First-principles data

Crystal	System	Method	Remark	Result
the reaction HCO* → CH* + O* on Ru(0001)	-	harmonic transition-state theory on rev-vdW-DF2	this method missed its lab check on barriers	decadic logarithm of the forward rate coefficient in s⁻¹ at 200 °C 4.7; decadic logarithm of the forward rate coefficient in s⁻¹ at 300 °C 6.1; decadic logarithm of the forward rate coefficient in s⁻¹ at 400 °C 7.2; log10(k$_{rev}$/s⁻¹) at 300 °C, per site at unit coverages -5.5
bond scission of adsorbed CHCHO that gives CCHO* and H* on molybdenum (321)	-	harmonic transition-state theory on RPBE//rev-vdW-DF2	-	decadic logarithm of the forward rate coefficient in s⁻¹ at 200 °C 9.2; decadic logarithm of the forward rate coefficient in s⁻¹ at 300 °C 9.9; decadic logarithm of the forward rate coefficient in s⁻¹ at 400 °C 10.4; log10(k$_{rev}$/s⁻¹) at 300 °C, per site at unit coverages 4.3
bond scission of adsorbed HCHO that gives HCO* and H* on iridium (211)	-	harmonic transition-state theory on r2SCAN+rVV10//rev-vdW-DF2	the same calculation in rev-vdW-DF2 missed its lab check on barriers	decadic logarithm of the forward rate coefficient in s⁻¹ at 200 °C 12.9; decadic logarithm of the forward rate coefficient in s⁻¹ at 300 °C 12.9; decadic logarithm of the forward rate coefficient in s⁻¹ at 400 °C 12.9; log10(k$_{rev}$/s⁻¹) at 300 °C, per site at unit coverages 5.0; log₁₀ of the surface reaction probability per collision from the gas phase at 300 °C 0.0
OH* → H* + O* on O-precovered Rh(111) (9.9 O atoms/nm²)	1.01 nm² cell	harmonic transition-state theory on rev-vdW-DF2	this method missed its lab check on clean surfaces' barriers; the layer rearranges into a higher form than its reference, and a lower one may exist; the search may have missed a lower arrangement of the layer	decadic logarithm of the forward rate coefficient in s⁻¹ at 200 °C 0.4; decadic logarithm of the forward rate coefficient in s⁻¹ at 300 °C 2.6; decadic logarithm of the forward rate coefficient in s⁻¹ at 400 °C 4.2